{"compound": "Σ9 (221)[11̄0] symmetric tilt grain boundary in fluorite CoSi₂ with Co at the Si site", "system": "GB solute coverage = 0.79 atoms nm⁻²", "method": "DFT-r2SCAN", "remark": "not checked against measurements; a lower, rearranged form isn't counted", "segregation energy at the most favorable site relative to the corresponding bulk CoSi₂ site, negative if segregating [eV]": -0.65}